Computed values

water-solvated [CoCl2(OH)(H2O)3] complex, octahedral, S = 0 by ωB97M-V/SMD//B3LYP-D4 with 12 explicit outer waters (remark: a species often fell apart among outer waters) -> total intrinsic atomic orbital (IAO) charge on the outer waters 0.13 e
aqueous [Mn(HO2)3(H2O)3]⁻, octahedral, sextet, ligand bound by 2 O and 1 OH, protonated at O ×2 and coordinated O; ligand, in any protonation state: peroxide by ωB97M-V/SMD//B3LYP-D4 with 12 explicit outer waters -> total intrinsic atomic orbital (IAO) charge on the outer waters -0.27 e
monoanion [Cu(NO3)(OH)(H2O)]⁻ in water solution, T-shaped, singlet, ligand bound by 1 O; ligand, in any protonation state: nitrate by ωB97M-V/SMD//B3LYP-D4 with 12 explicit outer waters -> total intrinsic atomic orbital (IAO) charge on the outer waters -0.26 e
aqueous [Zn(CH4N2S)(H2O)5]²⁺, octahedral, singlet, ligand bound by 1 S; ligand, in any protonation state: thiourea by ωB97M-V/SMD//B3LYP-D4 with 12 explicit outer waters -> total intrinsic atomic orbital (IAO) charge on the outer waters 0.48 e
[Cr(C3H2O4)(H2O)4]+ (solvent: water), octahedral, quartet, ligand bound by 2 carboxyl O; ligand, in any protonation state: malonate by ωB97M-V/SMD//B3LYP-D4 with 12 explicit outer waters -> total intrinsic atomic orbital (IAO) charge on the outer waters 0.49 e
aqueous-phase [YCl(H2O)7]2+, DD-8 geometry, singlet by ωB97M-V/SMD//B3LYP-D4 with 12 explicit outer waters (remark: a species may have a lower form) -> total intrinsic atomic orbital (IAO) charge on the outer waters 0.60 e
[Ru(C4H5O4)(OH)(H2O)4]+ (solvent: water), octahedral, doublet, ligand bound by 1 carboxyl O, protonated at carboxyl O; ligand, in any protonation state: succinate by ωB97M-V/SMD//B3LYP-D4 with 12 explicit outer waters -> total intrinsic atomic orbital (IAO) charge on the outer waters 0.32 e
water-solvated [Ti(NO2)(OH)3(H2O)] complex, octahedral, singlet, ligand bound by 2 O; ligand, in any protonation state: nitrite by ωB97M-V/SMD//B3LYP-D4 with 12 explicit outer waters -> total intrinsic atomic orbital (IAO) charge on the outer waters 0.24 e
aqueous [AuCl(H2O)3]²⁺, square planar, singlet by ωB97M-V/SMD//B3LYP-D4 with 12 explicit outer waters -> total intrinsic atomic orbital (IAO) charge on the outer waters 0.82 e
water-solvated [Cu(HO2)(OH)(H2O)3] complex, square pyramidal, doublet, ligand bound by 1 O, protonated at O; ligand, in any protonation state: peroxide by ωB97M-V/SMD//B3LYP-D4 with 12 explicit outer waters -> total intrinsic atomic orbital (IAO) charge on the outer waters -0.05 e
[Ni(C6H5O2)(H2O)4]+ (solvent: water), octahedral, triplet, ligand bound by 1 phenolic O and 1 phenolic OH, protonated at coordinated phenolic O; ligand, in any protonation state: catecholate by ωB97M-V/SMD//B3LYP-D4 with 12 explicit outer waters -> total intrinsic atomic orbital (IAO) charge on the outer waters 0.29 e
aqueous-phase [Al(H3SiO4)(H2O)5]2+, octahedral, singlet, ligand bound by 1 O, protonated at O ×3; ligand, in any protonation state: silicate by ωB97M-V/SMD//B3LYP-D4 with 12 explicit outer waters -> total intrinsic atomic orbital (IAO) charge on the outer waters 0.77 e
aqueous [Pb(HO2)3(H2O)]⁻, seesaw, singlet, ligand bound by 3 O, protonated at O ×3; ligand, in any protonation state: peroxide by ωB97M-V/SMD//B3LYP-D4 with 12 explicit outer waters -> total intrinsic atomic orbital (IAO) charge on the outer waters -0.38 e
[Ti(H3SiO4)(OH)5]²⁻ in aqueous solution, octahedral, singlet, ligand bound by 1 O, protonated at O ×3; ligand, in any protonation state: silicate by ωB97M-V/SMD//B3LYP-D4 with 12 explicit outer waters -> total intrinsic atomic orbital (IAO) charge on the outer waters -0.60 e
aqueous-phase [Ga(NH3)(OH)(H2O)4]2+, octahedral, S = 0 by ωB97M-V/SMD//B3LYP-D4 with 12 explicit outer waters -> total intrinsic atomic orbital (IAO) charge on the outer waters 0.59 e
[Ga(C6H6O7)(H2O)4]+ (solvent: water), octahedral, singlet, ligand bound by 1 alcohol O and 1 carboxyl O, protonated at carboxyl O ×2; ligand, in any protonation state: citrate by ωB97M-V/SMD//B3LYP-D4 with 12 explicit outer waters -> total intrinsic atomic orbital (IAO) charge on the outer waters 0.56 e